Crystal, Space group, System, Functional, Result
Ti4TaWAl6, "C2/m, monoclinic", -, MACE-MPA-0 (machine-learned potential), volume 16.0 Å³ per atom
Hf2VSSe5, P3m1, on the lattice of Hf2SnSSe5, rVV10, density of states within about 0.2 eV of the Fermi level 0.404 states/eV per atom; spin polarisation near the Fermi level 76.83 %; largest spin moment on one atom 1.412 μB